{"compound": "a-InGaZnO4", "system": "O atom (bonded to 2 In and 1 Ga; 2.69 Å from the defect) at interstitial H (charge -1; as a hydroxyl; nearest metals Ga at 2.3 Å, In at 2.8 Å, In at 2.9 Å, In at 3.2 Å and In at 3.3 Å)", "method": "HSE06 on r²SCAN geometries", "remark": "such values missed their lab check; a learned potential made the glass; it may ionize in a larger cell; metals trap two of the electrons, and in HSE06 such forms are almost never as stable as charge +1", "nuclear quadrupole coupling constant C_Q of ¹⁷O [MHz]": 5.41}
{"compound": "amorphous Ga-Zn-O with Ga:Zn = 1:2", "system": "O atom (bonded to 1 Ga and 2 Zn; 3.13 Å from the defect) at interstitial H (charge -1; as H on metal; nearest metals Zn at 1.6 Å, Zn at 1.6 Å, Zn at 2.6 Å, Zn at 2.8 Å and Zn at 3.5 Å)", "method": "LAK on r²SCAN geometries", "remark": "such values missed their lab check; a learned potential made the glass; usually not the lowest form at this charge; includes a lasting rearrangement of the glass", "nuclear quadrupole coupling constant C_Q of ¹⁷O [MHz]": 4.55}
{"compound": "amorphous In2O3", "system": "O atom (bonded to 3 In; 2.86 Å from the defect) at interstitial H (charge -1; as a hydroxyl; nearest metals In at 2.6 Å, In at 2.7 Å, In at 2.8 Å, In at 2.8 Å and In at 3.1 Å)", "method": "r2SCAN", "remark": "such values missed their lab check; a learned potential made the glass; it may ionize in a larger cell; metals trap two of the electrons, and in HSE06 such forms are almost never as stable as charge +1; includes a lasting rearrangement of the glass", "nuclear quadrupole coupling constant C_Q of ¹⁷O [MHz]": 6.06, "ηQ": 0.30}
{"compound": "amorphous In-Ga-Zn oxide (In:Ga:Zn = 2:1:2)", "system": "O atom (bonded to 1 Ga and 3 Zn; 2.88 Å from the defect) at an O vacancy holding one H (charge -1; as H on metal; the missing O was bonded to 1 In, 1 Ga and 2 Zn; nearest metals Ga at 1.5 Å, In at 1.9 Å, Zn at 2.2 Å, In at 3.0 Å and In at 3.6 Å)", "method": "LAK on r²SCAN geometries", "remark": "such values missed their lab check; a learned potential made the glass; metals trap two of the electrons, and in HSE06 such forms are almost never as stable as charge +1", "nuclear quadrupole coupling constant C_Q of ¹⁷O [MHz]": -2.61}
{"compound": "amorphous In-Ga-Zn oxide (In:Ga:Zn = 2:1:1)", "system": "O atom (bonded to 3 In and 1 Ga; 2.46 Å from the defect) at interstitial H (charge +1; as a hydroxyl; nearest metals Zn at 2.4 Å, Ga at 2.5 Å, In at 2.6 Å, In at 2.7 Å and In at 2.7 Å)", "method": "r2SCAN", "remark": "such values missed their lab check; a learned potential made the glass; the sign means little, as η is near 1", "nuclear quadrupole coupling constant C_Q of ¹⁷O [MHz]": -3.10, "ηQ": 0.97}
{"compound": "amorphous In-Ga-Zn oxide (In:Ga:Zn = 3:1:2)", "system": "O atom (neighbours Ga at 1.87 Å (which has 4 O), In at 2.15 Å (5 O), In at 2.17 Å (5 O); 2.83 Å from the defect) at an O vacancy holding one H (charge +1; as H on metal; the missing O was bonded to 1 In, 1 Ga and 2 Zn; nearest metals Zn at 2.0 Å, Zn at 2.0 Å, In at 2.5 Å, Ga at 2.9 Å and Ga at 3.2 Å)", "method": "HSE06 on r²SCAN geometries", "remark": "such values missed their lab check; a learned potential made the glass", "nuclear quadrupole coupling constant C_Q of ¹⁷O [MHz]": 4.38, "ηQ": 0.44}
{"compound": "a-In–Ga–Zn–O with cation ratio In:Ga:Zn = 5:1:3", "system": "O atom (bonded to 2 In, 1 Ga and 1 Zn; to 3 In and 1 Zn without the defect; 3.33 Å from the defect) at interstitial H (charge -1; as a hydroxyl; nearest metals Zn at 2.4 Å, Ga at 2.5 Å, In at 2.6 Å, In at 2.7 Å and In at 2.8 Å)", "method": "r2SCAN", "remark": "such values missed their lab check; a learned potential made the glass; metals trap two of the electrons, and in HSE06 such forms are almost never as stable as charge +1", "nuclear quadrupole coupling constant C_Q of ¹⁷O [MHz]": -2.42, "ηQ": 0.56}
{"compound": "amorphous In-Zn-O with In:Zn = 1:5", "system": "O atom (bonded to 1 In and 3 Zn at 1.98 to 2.11 Å), defect-free, quenched sample 2", "method": "HSE06 on r²SCAN geometries", "remark": "such values missed their lab check; a learned potential made the glass", "nuclear quadrupole coupling constant C_Q of ¹⁷O [MHz]": -2.69}
{"compound": "a-In–Ga–Zn–O with cation ratio In:Ga:Zn = 3:1:1", "system": "O atom (bonded to 3 In and 1 Zn; 3.06 Å from the defect) at interstitial H (charge -1; as H on metal; nearest metals Zn at 1.6 Å, Zn at 1.7 Å, In at 2.6 Å, In at 2.7 Å and In at 3.5 Å)", "method": "LAK on r²SCAN geometries", "remark": "such values missed their lab check; a learned potential made the glass; usually not the lowest form at this charge; includes a lasting rearrangement of the glass", "nuclear quadrupole coupling constant C_Q of ¹⁷O [MHz]": -0.39}
{"compound": "a-In–Ga–Zn–O with cation ratio In:Ga:Zn = 5:1:6", "system": "O atom (bonded to 1 In and 2 Zn at 1.90 to 2.22 Å), defect-free, quenched sample 4", "method": "LAK on r²SCAN geometries", "remark": "such values missed their lab check; a learned potential made the glass", "nuclear quadrupole coupling constant C_Q of ¹⁷O [MHz]": -3.11}
{"compound": "a-In–Ga–Zn–O with cation ratio In:Ga:Zn = 1:1:2", "system": "O atom (bonded to 1 In and 3 Zn; 3.02 Å from the defect) at interstitial H (charge -1; as a hydroxyl; nearest metals Zn at 2.5 Å, In at 2.6 Å, Zn at 2.6 Å, Zn at 2.9 Å and Zn at 3.0 Å)", "method": "LAK on r²SCAN geometries", "remark": "such values missed their lab check; a learned potential made the glass; it may ionize in a larger cell; metals trap two of the electrons, and in HSE06 such forms are almost never as stable as charge +1; includes a lasting rearrangement of the glass", "nuclear quadrupole coupling constant C_Q of ¹⁷O [MHz]": -4.74}
{"compound": "amorphous In-Ga-Zn oxide (In:Ga:Zn = 2:2:1)", "system": "O atom (bonded to 2 In and 1 Zn; 3.38 Å from the defect) at interstitial H (charge -1; as H on metal; nearest metals Ga at 1.6 Å, In at 2.5 Å, Zn at 3.3 Å, Zn at 3.3 Å and In at 3.3 Å)", "method": "HSE06 on r²SCAN geometries", "remark": "such values missed their lab check; a learned potential made the glass; usually not the lowest form at this charge", "nuclear quadrupole coupling constant C_Q of ¹⁷O [MHz]": 4.98}